Simulation summary

## non-crystalline Al2O3 with 7.2 surface OH groups per square nanometer, CF3COOH adsorbed, 1.11 nm² cell, gas at 10 Pa
transition-state theory on rev-vdW-DF2//r2SCAN+rVV10 results
remark: not checked against measurements; one patch of a glass that a learned potential made; the slab has a lower form
log10 of the equilibrium fractional coverage by the intact molecule at 250 °C, ignoring reactions: -2.3

## amorphous Si3N4 with surface densities of 4.3 NH2 and 4.3 NH per nm², bis(ethylcyclopentadienyl)ruthenium adsorbed on a full inhibitor layer of butanal (bound by butanal → C4H8O*; 0.9 per nm²), 1.16 nm² cell, gas at 10 Pa
transition-state theory on HSE06-D3(BJ)//r2SCAN+rVV10 results
remark: not checked against measurements; one patch of a glass that a learned potential made; the slab has a lower form; with estimated vibrations
log10 of the equilibrium fractional coverage by the intact molecule at 250 °C, ignoring reactions: -3.8

## clean (110) surface of molybdenum, tricarbonyl(2,3-dimethylbutadiene)ruthenium adsorbed, 1.12 nm² cell, gas at 10 Pa
transition-state theory on optB88-vdW//r2SCAN+rVV10 results
remark: not checked against measurements
log10 of the equilibrium fractional coverage by the intact molecule at 250 °C, ignoring reactions: 0.0

## methylated amorphous SiO2 (a model of SiOCH), with 2.8 Si-CH3 and 1.4 OH per nm², tetraisopropoxohafnium adsorbed, 1.45 nm² cell, gas at 10 Pa
transition-state theory on HSE06-D3(BJ)//r2SCAN+rVV10 results
remark: not checked against measurements; one patch of a glass that a learned potential made; the slab may have a lower form
log10 of the equilibrium fractional coverage by the intact molecule at 250 °C, ignoring reactions: -4.9

## clean (0001) surface of ruthenium, (cyclopentadienyl)tris(dimethylamido)hafnium adsorbed on a full inhibitor layer of 3-hexyne (bound by hexyne → C6H9* + ½ H2; 3.2 per nm²), less one molecule per cell,, 1.57 nm² cell, gas at 10 Pa
transition-state theory on r2SCAN+rVV10 results
remark: not checked against measurements; with estimated vibrations
log10 of the equilibrium fractional coverage by the intact molecule at 250 °C, ignoring reactions: -8.7

## clean (110) surface of tungsten, HfI4 adsorbed on a full inhibitor layer of bis(dimethylamino)dimethylsilane (bound by SiMe2(NMe2)2 → SiC4H12N* + C2H6N*; 1.3 per nm²), 1.48 nm² cell, gas at 10 Pa
transition-state theory on r2SCAN+rVV10 results
remark: not checked against measurements; it binds more strongly between the inhibitors; with estimated vibrations
log10 of the equilibrium fractional coverage by the intact molecule at 250 °C, ignoring reactions: -9.3

## clean TiN(100), MoO2Cl2 adsorbed on a full inhibitor layer of trichloro(propyl)silane (bound by Si(nPr)Cl3 → SiC3H7Cl2* + Cl*; 1.7 per nm²), less one molecule per cell,, 1.78 nm² cell, gas at 10 Pa
transition-state theory on rev-vdW-DF2//r2SCAN+rVV10 results
remark: not checked against measurements; its electronic state is in doubt; with estimated vibrations
log10 of the equilibrium fractional coverage by the intact molecule at 400 °C, ignoring reactions: 0.0

## amorphous Ta2O5 with 4.7 OH per nm², trimethoxy(propyl)silane adsorbed, 1.27 nm² cell, gas at 10 Pa
transition-state theory on HSE06-D3(BJ)//r2SCAN+rVV10 results
remark: not checked against measurements; one patch of a glass that a learned potential made; the slab has a lower form
log10 of the equilibrium fractional coverage by the intact molecule at 250 °C, ignoring reactions: -2.0